Calculated properties

PBE+D3(BJ) run on 1T-TiSe2 (remark: without LO-TO splitting) finished: maximum zone-center phonon frequency (no LO-TO splitting) = 313 cm^-1
GGA-PBE run on Cu6ZnBi [Pmm2, No. 25], +1% (010) biaxial strain finished: calculated E_gap = 0.00 eV
r²SCAN run on Zr2TiPtSi4 [Pm, No. 6], +2% (100) biaxial strain finished: unit cell dimension a = 5.181 Å, b = 3.884 Å, c-axis length = 6.629 Å, crystal density = 6.777 g/cm^3, mean distance to the closest neighbouring atom = 2.542 Å, minimum first-shell coordination distance d_min of Si = 2.423 Å
GGA-PBE run on NbHfSiGe [Pmmm, No. 47] finished: DOS within ~0.2 eV of E_F = 0.568 states/eV per atom, mean carrier speed at the Fermi energy = 5.258 10⁵ m/s